First-principles data

crystal  symmetry  system  theory  result
BaAgScS3  Pnma  K on Ba's site, in the growth that favours it most  r2SCAN with HSE06 band edges  E<sub>form</sub> at the VBM (q = 0) 0.71 eV; E<sub>form</sub> at the VBM (q = -1) 0.75 eV
c-elemental silicon  -  Bi<sub>Si</sub>–Pt<sub>Si</sub>  HSE  donor level (1+/0) above E<sub>v</sub> 0.50 eV; donor level (1+/0) below E<sub>c</sub> 0.64 eV